According to r²SCAN+U+rVV10, CrSbI6 in C2 has an electrons per atom (filled shells, Cr 3d) of 4.7, a band centre from the valence band top (filled shells, Cr 3d) of -2.73 eV, an electrons per atom (filled shells, Sb 5s) of 2.0, a band centre from the valence band top (filled shells, Sb 5s) of -8.25 eV, an electrons per atom (filled shells, Sb 5p) of 2.4 and an electrons per atom (filled shells, I 5p) of 5.2. According to r²SCAN+U, CoP3O9 in P-1 has an electrons per atom (filled shells, Co 3d) of 6.7, a band centre from the valence band top (filled shells, Co 3d) of -4.98 eV, an electrons per atom (filled shells, P 3p) of 1.1, a band centre from the valence band top (filled shells, P 3p) of -6.05 eV, an electrons per atom (filled shells, O 2p) of 5.0 and a band centre from the valence band top (filled shells, O 2p) of -3.31 eV.